Computed values

Ni$_2$YMgSi$_2$(10-10) surface (P-3m1, No. 164), 7.0-Å-thick slab
functional: PBEsol+DMFT
max. long-lived d moment (PM state): 0.065 μ_B
max. d-shell μ$_{inst}$: 0.964 μ_B
m*/m$_{band}$: 1.125

FeNi6 (R-3), (10-11) surface, 4.1 Å film
functional: PBEsol+DMFT
max. long-lived d moment (PM state): 2.633 μ_B
max. d-shell μ$_{inst}$: 2.807 μ_B